With r²SCAN, we obtain for the (001) MnFe4Al surface (Pmma) a work function of 3.82 eV. With r2SCAN+rVV10, we obtain for the (101) surface of Th3PaC4 (C2/m) a work function of 2.41 eV. Calculations on the (10-10) Pd3Ga surface (P6_3/mmc) with r²SCAN yield a work function of 4.85 eV. With r2SCAN+rVV10, we obtain for the (112) LaCuBi2 surface (P4/nmm) a work function of 4.03 eV. With r²SCAN, we obtain for the (10-1) surface of Y2ThNi2 (C2/m) (no spin) a work function of 2.73 eV. Calculations on the (211) Ni3CuAl4 surface (Im-3m) (no spin) with r²SCAN yield a work function of 4.71 eV. With r²SCAN, we obtain for the (112) MnFeSi surface (Pnma) a work function of 4.50 eV. With r²SCAN, we obtain for the (211) CaGd2O3 surface (I4/mmm) a work function of 2.86 eV.